{"formula": "(110) ScCdIn2 surface", "sg": "P4/mmm", "xc": "r2SCAN+rVV10", "electron work function [eV]": 4.03}
{"formula": "(021) ε1-Cu3Ge surface", "sg": "Pmmn", "xc": "r2SCAN", "electron work function [eV]": 4.60, "experimental value": "Cu3Ge (Pmmn): work function 4.47 eV (epitaxial film on sapphire, average value, Kelvin probe force microscopy)"}
{"formula": "(01-15) BiInO2 surface", "sg": "R-3m", "xc": "r2SCAN+rVV10", "electron work function [eV]": 3.86}
{"formula": "(10-11) LiFe6Ge6 surface", "sg": "P6/mmm", "xc": "r2SCAN", "electron work function [eV]": 4.21}
{"formula": "(10-10) V2Mn4Al3 surface", "sg": "P-3m1", "xc": "r2SCAN", "electron work function [eV]": 3.93}
{"formula": "(113) Ni4Au2Si7 surface", "sg": "C2/m", "case": "no spin", "xc": "r2SCAN", "electron work function [eV]": 4.90}
{"formula": "(10-11) TbSc2 surface", "sg": "R-3m", "xc": "r2SCAN", "electron work function [eV]": 3.35}
{"formula": "(131) ordered Hf0.5Zr1.5Se3 surface", "sg": "C2/m", "xc": "r2SCAN", "electron work function [eV]": 3.85}